ordered W0.5Mo0.5Se2, 2D slab, +1.6% biaxial strain in its plane; GFN1-xTB (tight binding); strain energy per atom 5.339 meV atom⁻¹; average in-plane stress (tensile positive) 1.630 N/m